## reaction Rh(CH2CHCHCH2)(Cp)* → Rh(cyclo[CCHCHCHCH])(CH2CHCHCH2)* + H* on Rh(111) precovered with 10.2 O per nm², 1.57 nm² cell
harmonic transition-state theory on r2SCAN+rVV10//rev-vdW-DF2 results
remark: the same calculation in rev-vdW-DF2 missed its lab check on clean surfaces' barriers; an adsorbate's ring lies on the surface, and has nearly left its metal; only an estimate, as no saddle converged; the slab's lower magnetic state isn't used; may be too fast, as any rise to the separated fragments isn't counted
log10(kf/s⁻¹) at 200 °C: 5.5
log10(kf/s⁻¹) at 300 °C: 6.9
log10(kf/s⁻¹) at 400 °C: 7.9

## reaction Ru(acac)2(CO)2* → Ru(acac)2(CO)* + CO* on Ru(10-11), acac: acetylacetonate
harmonic transition-state theory on rev-vdW-DF2 results
remark: this method missed its lab check on barriers
log10(kf/s⁻¹) at 200 °C: 11.4
log10(kf/s⁻¹) at 300 °C: 11.7
log10(kf/s⁻¹) at 400 °C: 12.0
log₁₀(k_−1/s⁻¹), reverse step, per site with θ = 1 for each reacting adsorbate, T = 300 °C: 3.1
log10 of the fraction of gas-phase collisions with the surface that lead to reaction at 300 °C: 0.0

## the reaction Mo(CH2CHCHCH2)3* → Mo(CH2CHCHCH2)2* + CH2CHCHCH2* on Mo(110) precovered with 1.7 CH2CHCHCH2 per nm², 1.75 nm² cell
harmonic transition-state theory on optB88-vdW//rev-vdW-DF2 results
remark: the same calculation in rev-vdW-DF2 missed its lab check on clean surfaces' barriers; the barrier may be far too high, as the path may not begin at the reactant's lowest pose; a lower path, on which other bonds change too, may exist; only an estimate, as no saddle converged; may be too fast, as any rise to the separated fragments isn't counted
log10(kf/s⁻¹) at 200 °C: -11.6
log10(kf/s⁻¹) at 300 °C: -7.1
log10(kf/s⁻¹) at 400 °C: -4.0

## the reaction CHC(CF3)(O)O* → CHC(CF3)O* + O* on Ir(100)
harmonic transition-state theory on RPBE//rev-vdW-DF2 results
remark: the barrier may be too low, as DFT didn't follow the whole path
log10(kf/s⁻¹) at 200 °C: 12.2
log10(kf/s⁻¹) at 300 °C: 12.4
log10(kf/s⁻¹) at 400 °C: 12.5
log₁₀(k_−1/s⁻¹), reverse step, per site with θ = 1 for each reacting adsorbate, T = 300 °C: 6.9